With HSE06, we obtain for AlIn3P2N2 [Imm2] (remark: doubtful: the step to a band edge, which was taken from another method's bands, may not hold here) a calculated energy gap of 0.00 eV.